Computed values

Cs1 Sb1 Sc1 Te1 Zr2 in P4mm, no. 99 by DFT (r2SCAN) => theoretical density 5.79 g/cm3, energy relative to the most stable decomposition products 145 meV per atom, atomization energy per atom 4.30 eV per atom, total DOS at the Fermi energy 0.13 per eV per atom